First-principles data

## amorphous Te<sub>42</sub>Sb<sub>33</sub>Se<sub>25</sub>
r²SCAN with HSE06's shift results
remark: a learned potential made the glass; this method failed a lab check: Tauc gap, between like materials
computed Tauc gap: 0.762 eV